DFT results

Q: What does DFT-PBEsol give for Au18Pd13Pt2 in C2 (far configuration)?
A: The shortest distance between the two Pt atoms is 5.375 Å.

Task: estimate the DFT-PBEsol result for Fe8Al7Pt in I4/mmm (close pair).
Answer: shortest distance between the two Pt atoms 2.711 Å